Calculated properties

At the LDA level, substitutional iron on the copper site (site 2 of 2) in enargite-type copper selenophosphate (1 in every 12 substituted) (remark: doubtful: it includes the strain energy of another functional's geometry) shows a substitution energy of 0.76 eV.
At the r²SCAN level, substitutional niobium on the indium site in Bi2Te3-type indium sesquitelluride (1 in every 14 substituted) (remark: doubtful: it includes the strain energy of another functional's geometry) shows a substitution energy of -0.25 eV.
According to WC, O substituting for N in Na3N (space group Pm-3m) (1 in 8) (remark: doubtful: it includes the strain energy of another functional's geometry) has a substitution energy of -4.23 eV.
At the PET-OMat-S (machine-learned potential) level, As substituting for Ni in PdNiGe (space group P4/nmm) (1 in 8) shows a substitution energy of 2.68 eV.
At the GGA-PBEsol level, substitutional indium on the tin site in a sheet of SnO2 (tin(IV) oxide) (1 in every 12 substituted) shows a substitution energy of 2.48 eV.
At the r²SCAN level, substitutional lead on the indium site in indium gallium aluminum phosphide (In2GaAl4P7) (space group Imm2) (1 in every 4 substituted) shows a substitution energy of 1.88 eV.
According to LDA, Rh substituting for Sn in Cu2ZnSnS4 (space group I-4) (1 in 4) (remark: doubtful: it includes the strain energy of another functional's geometry) has a substitution energy of 1.28 eV.
At the BEEF-vdW level, substitutional scandium on the calcium site (9-fold site) in Ca3Ni2Ga3 intermetallic (space group P21/m) (1 in every 12 substituted) (remark: doubtful: it includes the strain energy of another functional's geometry) shows a substitution energy of -0.08 eV.